{"compound": "the gas-phase reaction BMe2(SiCl3) → BMe2 + SiCl3", "method": "ωB97M(2)//PBE0-D3(BJ)", "remark": "not checked against measurements", "bond dissociation enthalpy at 298 K [kJ/mol]": 377.1}
{"compound": "PtLu", "space_group": "Pnma", "system": "relaxed using the r2SCAN functional, b the shortest axis and a the longest", "method": "r2SCAN + Boltzmann transport with a constant mean free path", "remark": "not checked against measurements", "transverse orbital magnetoresistance Δρ/ρ (averaged over three axes, with field times mean free path at 100 T nm) [%]": 1.9, "transverse orbital magnetoresistance Δρ/ρ (averaged over three axes, with field times mean free path at 1000 T nm) [%]": 48, "longitudinal orbital magnetoresistance Δρ/ρ (averaged over three axes, with field times mean free path at 100 T nm) [%]": 1.1, "longitudinal orbital magnetoresistance Δρ/ρ (averaged over three axes, with field times mean free path at 1000 T nm) [%]": 23}
{"compound": "C", "space_group": "Fd-3m", "system": "Mg on C's site, charge +1, 3 unpaired electrons, no free-carrier scattering, 1e20 defects/cm³", "method": "r2SCAN + T-matrix and Boltzmann transport", "remark": "this method missed its lab check on dopants that give free carriers; leaves out scattering by the defect's spin or reorientation", "mean phonon-defect scattering rate from the mass change alone (4 THz) [ns⁻¹]": 0.047, "mean phonon-defect scattering rate from the mass change alone (6 THz) [ns⁻¹]": 0.27, "mean phonon-defect scattering rate from the mass change alone (8 THz) [ns⁻¹]": 1.0, "mean phonon-defect scattering rate from the mass change alone (12 THz) [ns⁻¹]": 10, "mean phonon-defect scattering rate from the mass change alone (16 THz) [ns⁻¹]": 64, "mean phonon-defect scattering rate from the mass change alone (24 THz) [ns⁻¹]": 49}
{"compound": "amorphous In-Ga-Zn-O (In:Ga:Zn = 3:1:2)", "system": "O atom (neighbours Ga at 1.84 Å (which has 4 O), Ga at 1.87 Å (4 O), Ga at 2.04 Å (5 O); H at 2.11 Å; 2.11 Å from the defect) at interstitial H (charge -1; as H on metal; nearest metals In at 1.7 Å, Ga at 1.9 Å, Zn at 2.9 Å, Ga at 3.0 Å and Ga at 3.2 Å)", "method": "r²SCAN", "remark": "such values missed their lab check; a learned potential made the glass; usually not the lowest form at this charge", "quadrupole coupling C_Q of ¹⁷O [MHz]": 6.13, "field-gradient asymmetry η": 0.30}
{"compound": "Mo((CH3)3CN) on the Mo(321) surface", "method": "optB88-vdW//rev-vdW-DF2", "remark": "the same calculation in rev-vdW-DF2 missed its lab check", "formation energy (against Mo(s), CH4(g), NH3(g) and H2(g)) [eV]": 1.15}
{"compound": "free-standing ZrO2 slab (parent phase: polar orthorhombic Pca21, orientation: (011), cation layers: 8)", "system": "[001] polar axis, fluorine replacing oxygen 2 for 1, 1 O replaced per 38 Å² on each face, face polarity from the unrelaxed cut", "method": "r2SCAN+rVV10", "remark": "not checked against measurements; the film left that phase as it relaxed, and what it became depends on the search", "mean cation Bader charge in cation layer 7 (counted from the polarization's positive face) [e]": 2.69, "mean cation Bader charge in cation layer 8 (counted from the polarization's positive face) [e]": 2.66}
{"compound": "baddeleyite-type HfO2", "system": "N_O–Si_Hf, charge -1, on the O site with 4 Hf at 2.14 to 2.25 Å, atom: N with 1 Si at 1.76 Å and 3 Hf at 2.22 to 2.30 Å, part of the defect", "method": "HSE06 ΔSCF on r2SCAN geometries", "remark": "such values missed their lab check", "core-level N 1s binding-energy shift (relative to N on O's site at charge -1) [eV]": 0.70}
{"compound": "Si", "system": "Bi_Si–V_Si, spin magnetic moments of 2 and 1 μB in charge states +1 and 0, respectively", "method": "HISS", "remark": "the spin is unsure; may be a broken-symmetry spin state; such values missed their lab check", "vertical emission energy if radiative (electron capture at charge +1) [eV]": 1.00, "vertical photoionization energy (electron release from charge 0) [eV]": 1.25, "vertical emission energy if radiative (hole capture at charge 0) [eV]": 0.17, "vertical photoionization energy (hole release from charge +1) [eV]": 0.42}
{"compound": "gaseous TeH(OEt)⁺", "system": "doublet, cation of: ethoxohydridotellurium", "method": "ωB97X-D3(BJ)", "Te-H distance (center to ligand) [Å]": 1.665, "Te-O distance [Å]": 1.867, "H-Te-O angle [degrees]": 97}
{"compound": "amorphous Al2O3 surface with an OH density of 7.2 nm⁻²", "system": "reaction Mo(CO)6 → Mo(CO)5* + CO at a full inhibitor layer of trichloro(propyl)silane (bound by Si(nPr)Cl3 + H* → SiC3H7Cl2* + HCl; 2.7 per nm²), less one molecule per cell,, 10 Pa gas pressure, 1.11 nm² cell", "method": "transition-state theory on ωB97M-V//r2SCAN+rVV10", "remark": "not checked against measurements; an unconfirmed saddle; one patch of a glass that a learned potential made; the slab has a lower form; with estimated vibrations", "Arrhenius activation energy of the reaction from the adsorbed state (250 °C) [eV]": 1.47, "log10 of the rate constant of the reaction from the adsorbed state in s⁻¹ (250 °C)": -2.4, "log10 of the reverse rate constant in s⁻¹ (250 °C)": 6.2, "log10 of the reaction probability per collision (250 °C)": -11.3}
{"compound": "gas-phase reaction SiMe3(NHEt) → SiMe3 + NHEt", "method": "PBE0-D3(BJ)", "Si-N distance to the leaving ligand in the reactant [Å]": 1.725, "total Wiberg-Mayer bond order to the leaving ligand": 0.87, "relaxed force constant of the bond that breaks [N/m]": 394, "Bader charge on the leaving ligand in the reactant [e]": -0.79, "electronic dissociation energy to unrelaxed fragments [kJ/mol]": 425}
{"compound": "amorphous MoO3, OH coverage 4.1 nm⁻² (native MoOx model)", "system": "reaction [C4H9S]* + MoCl5 → Cl* + [C4H9S]MoCl4 at a full inhibitor layer of butanethiol (bound by BuSH + OH* → C4H9S* + H2O; 4.1 per nm²), less one molecule per cell,, in-plane cell area 1.46 nm²", "method": "r2SCAN+rVV10", "remark": "not checked against measurements; a structure isn't fully relaxed; one patch of a glass that a learned potential made; other bonds change too", "reaction energy (from the separated reactants to the adsorbed products) [eV]": -0.43}
{"compound": "amorphous In-Ga-Zn oxide (In:Ga:Zn = 1:2:1)", "system": "H atom (neighbours Zn at 1.68 Å (which has 4 O), In at 1.82 Å (5 O); nearest O at 2.45 and 2.65 Å) at an O vacancy holding one H (charge 0; as H on metal; the missing O was bonded to 1 In, 1 Ga and 1 Zn; nearest metals In at 2.0 Å, Zn at 2.1 Å, Ga at 2.5 Å, Ga at 3.2 Å and Zn at 3.5 Å)", "method": "HSE06 on r2SCAN geometries", "remark": "not checked against measurements; a learned potential made the glass; this form is never the stable one in HSE06", "isotropic ¹H hyperfine coupling [MHz]": 5.8, "principal ¹H hyperfine value (smallest in size) [MHz]": 4.5, "principal ¹H hyperfine value (middle in size) [MHz]": 5.1, "principal ¹H hyperfine value (largest in size) [MHz]": 7.8}
{"compound": "bare W(110)", "system": "ordered monolayer of the thiol C2H6S (R-SH → RS* + ½ H2, R = ethyl)", "method": "r2SCAN+rVV10 on rev-vdW-DF2 geometries", "remark": "not checked against measurements; a small difference, which magnifies errors", "reaction energy per added molecule (on going from 3.54 to 4.04 per nm², negative if favourable) [eV]": -2.5, "reaction energy per added molecule (on going from 4.04 to 4.72 per nm², negative if favourable) [eV]": -2.6}
{"compound": "tetragonal PbTiO3", "space_group": "P4mm", "system": "Cl on O's site, on the 1b site with 1 Ti neighbours at a mean 1.76 Å", "method": "HSE", "remark": "the host's gap is unsure; this method missed its lab check", "transition level above valence band (+1/0) [eV]": 2.32, "transition level below conduction band (+1/0) [eV]": 0.82}
{"compound": "O vacancy in amorphous In–Ga–Zn–O with a cation ratio In:Ga:Zn of 5:1:6", "system": "site mean, EF set to the CBM, μ = ½E(O2)", "method": "HSE06 (relaxed in HSE06)", "remark": "a learned potential made the glass; not checked against measurements; some of its traps are shallow in r2SCAN, and may ionise in a larger cell", "formation energy (charge 0) [eV]": 3.17}
{"compound": "interstitial F at the coincidence interface of Si-terminated CoSi2(111) with N-terminated WC-type TaN(0001)", "system": "one solute atom per 0.86 nm², matched at 7:12 surface cells, rotated by 10.9°, TaN strained by -2.2% and -2.2%", "method": "r²SCAN", "remark": "this method missed its lab check; an idealized interface, with no sites tried inside the TaN; a lower structure may exist; the clean interface may be only metastable; the fracture surfaces are metastable; the conductor would break within itself first", "Rice-Wang change in the work of separation per solute atom (negative if embrittling) (solute on the TaN fracture surface) [eV]": -2.95, "change in the work of separation per area (solute on the TaN fracture surface) [J/m²]": -0.55}
{"compound": "the reaction Ru(cymene)(chd)* + O* → Ru(cyclo[C(C(CH3)2)CHCHC(CH3)CHCH])(chd)* + OH* on Ru(0001)", "system": "chd: 1,3-cyclohexadiene, cymene: p-cymene", "method": "rev-vdW-DF2", "C-H distance in the transition state (breaking bond) [Å]": 1.49, "H-O distance in the transition state (forming bond) [Å]": 1.35, "magnitude of the transition state's imaginary frequency (rigid slab) [cm-1]": 1473, "net Bader charge on the adsorbate in the transition state [e]": -0.87, "zero-point correction to the forward barrier [eV]": -0.15}
{"compound": "gas-phase dissociative ionization e⁻ + HfCl(OMe)3 → Hf(OMe)3⁺ + Cl + 2 e⁻", "method": "PBE0-D3(BJ)//ωB97X-D3(BJ)", "remark": "not checked against measurements", "thermochemical threshold energy at 0 K [eV]": 11.31}
{"compound": "gaseous [AlI3]2", "system": "name: aluminium triiodide dimer", "method": "binary-encounter-Bethe (BEB) theory on Hartree-Fock orbitals with an ωB97M-V threshold", "remark": "not checked against measurements", "total electron-impact ionization cross section at 10 eV [Å²]": 0.177, "total electron-impact ionization cross section at 12 eV [Å²]": 2.82, "total electron-impact ionization cross section at 15 eV [Å²]": 9.46, "total electron-impact ionization cross section at 20 eV [Å²]": 18.8, "total electron-impact ionization cross section at 30 eV [Å²]": 28.9, "total electron-impact ionization cross section at 50 eV [Å²]": 34.4}
{"compound": "the aqueous conversion of [TiO(C4H6O6)(H2O)4]²⁺ (distorted octahedral, singlet, ligand bound by 1 carboxyl O, protonated at alcohol O ×2 and carboxyl O ×2) to [Ti(C4H5O6)(OH)(H2O)3]²⁺ (octahedral, singlet, ligand bound by 1 alcohol O and 1 carboxyl O, protonated at alcohol O and carboxyl O ×2)", "system": "balanced by liquid water; ligand, in any protonation state: L-tartrate", "method": "ωB97M-V/SMD//B3LYP-D4 with no outer waters", "remark": "not checked against measurements", "standard Gibbs energy change at 25 °C [kJ/mol]": -10.4}
{"compound": "monoclinic (P21/c) ZrO2 with Sn on 37.5% of the cation sites", "system": "stress-free, one quasi-random Zr20Sn12O64 cell", "method": "LDA", "remark": "the monoclinic phase is strongly distorted", "mean static permittivity (at fixed strain)": 20.2, "lowest principal static permittivity (at fixed strain)": 15.2, "middle principal static permittivity (at fixed strain)": 19.7, "highest principal static permittivity (at fixed strain)": 25.7}
{"compound": "amorphous ternary oxide containing indium and gallium in a mole ratio of 3 to 1", "system": "In atom (bonded to 7 O at 2.03 to 2.64 Å), defect-free quenched configuration #2", "method": "HSE06 on r2SCAN geometries", "remark": "such values missed their lab check, which had only other elements; a learned potential made the glass", "quadrupole coupling C_Q of ¹¹⁵In [MHz]": -314}
{"compound": "gas-phase ion-pair formation e⁻ + SiCl2(NMe2)2 → SiCl(NMe2)2⁺ + Cl⁻ + e⁻", "method": "PBE0-D3(BJ)//ωB97X-D3(BJ)", "remark": "not checked against measurements", "thermochemical threshold energy at 0 K [eV]": 7.16}
{"compound": "clean NiAl(110) surface", "system": "F atom (in F5W; bonded to W, and to Al of the surface; F-W 2.07 Å, F-surface Al 1.87 Å; one of 2 alike) of reacted WF6 (split into F5W (on Al and Ni) and F (on Al)), coverage = 1.08/nm2", "method": "r2SCAN+rVV10", "remark": "other products may be lower", "height above the adsorbate-free surface's top heavy atom [Å]": 2.0}
{"compound": "ZrC", "space_group": "Fm-3m", "system": "H migration by the interstitial mechanism, no tunneling, under 1 bar of H2, as if the solution stayed dilute and no compound formed", "method": "PBEsol + harmonic transition-state theory on rescaled r2SCAN geometries and vibrations", "remark": "not checked against measurements", "log10 of the permeability in atoms/(m s) (100 °C)": 5.1, "log10 of the permeability in atoms/(m s) (400 °C)": 11.2, "log10 of the permeability in atoms/(m s) (800 °C)": 14.1}
{"compound": "Ru2Al3(110) (Os2Al3 type) + 0.5 ML self-adatoms (random lattice sites)", "system": "2-sample average, 155 Å² lateral cell", "method": "PBEsol + Boltzmann transport", "remark": "the same calculation in r2SCAN missed its lab check on pure metals", "diffuseness 1 - p of electron scattering (share of drift momentum lost, 0 if specular)": 0.817, "added resistivity times thickness per surface of a thick film (averaged over current directions) [μΩ cm nm]": 40.47, "added resistivity times thickness per surface of a thick film (current along [1-10]) [μΩ cm nm]": 26.73, "added resistivity times thickness per surface of a thick film (current along [001]) [μΩ cm nm]": 54.21}
{"compound": "the reaction CH3NH* → CH3* + NH* on Si-terminated ZrSi2(021) (axes c < a < b)", "method": "optB88-vdW//rev-vdW-DF2", "remark": "not checked against measurements", "reaction energy (each species adsorbed separately) [eV]": -0.81}
{"compound": "gas-phase dissociative ionization e⁻ + SiH3(NHtBu) → SiH3⁺ + NHtBu + 2 e⁻", "method": "r2SCAN-D4//ωB97X-D3(BJ)", "remark": "not checked against measurements", "thermochemical threshold energy at 0 K [eV]": 12.11}
{"compound": "β-ZrF4(100) with one extra ZrF4 unit", "system": "reaction Zr(CH3)3* + F* → ZrF(CH3)3(g) at the added Zr atom (originally bonded to 6 F), 1.54 nm² slab cell", "method": "ωB97M-V//r2SCAN+rVV10", "remark": "not checked against measurements", "desorption energy of the etch product [eV]": 1.72}
{"compound": "the gas-phase dissociative electron attachment e⁻ + ReO2(OH) → ReO(OH) + O⁻", "method": "CCSD(T)//ωB97X-D3(BJ)", "remark": "not checked against measurements; some of this molecule's thresholds have a large triples correction", "thermochemical threshold energy at 0 K [eV]": 5.60}
{"compound": "W2N", "space_group": "I4_1/amd", "system": "random substitution of tungsten by silicon, 18% of W sites, equivalent to 12.0 per 100 total lattice sites", "method": "r2SCAN on PBEsol geometries", "remark": "many defects may have changed form on relaxing; not fully relaxed", "density of states at the Fermi level [states/(eV atom)]": 0.39}